DFT results

Ba2La2NiAs4 [Fd-3m, No. 227] was studied in DFT-r2SCAN, where its theoretical density equals 5.39 g/cm3, its signed distance to the hull of all other phases (positive above) equals 136 meV atom⁻¹, its cohesive energy per atom equals 4.39 eV atom⁻¹ and its N(EF) equals 0.41 per eV per atom.
Mo3Co2BeC [Fd-3m, No. 227] was studied in DFT-r2SCAN, where its largest local moment equals 1.74 μB, its volume magnetization μ0M equals 0.00 T, its magnitude of the spin polarisation of the Fermi-level density of states equals 0.00 % and its energy of the lowest non-ferromagnetic order relative to the ferromagnetic state equals -18 meV per magnetic atom.
Within DFT-r2SCAN, Ag2GaBO4 [P-1, No. 2] is found to have a total magnetic moment per atom of 0.00 Bohr magnetons per atom.
Within r2SCAN+rVV10, RuGaSb2 [Cmce, No. 64] (without spin polarization) is found to have a V/N of 21.2 Å^3/atom.
Within r2SCAN+U+rVV10, Tl3FeI5 [Ibam, No. 72] is found to have a formation energy of -0.61 eV atom⁻¹.
Within r2SCAN+rVV10, FeTiAsSe2 [P2/m] is found to have a theoretical density of 6.20 g/cm3, a signed distance to the hull of all other phases (positive above) of 105 meV atom⁻¹, a cohesive energy per atom of 4.39 eV atom⁻¹ and a N(EF) of 0.37 per eV per atom.
Mn3Ni2Be20Al5 [R3m, No. 160] was studied in DFT-r2SCAN, where its total magnetic moment per atom equals 0.00 Bohr magnetons per atom.
ScRuSn2 [Pnma, No. 62] was studied in DFT-r2SCAN, where its formation energy equals -0.41 eV atom⁻¹.